PET-MAD-S 1.6 (machine-learned potential) gives Y$_2$Sc$_5$N$_7$ (R$\bar{3}$m, rhombohedral) a bulk modulus of 174 GPa.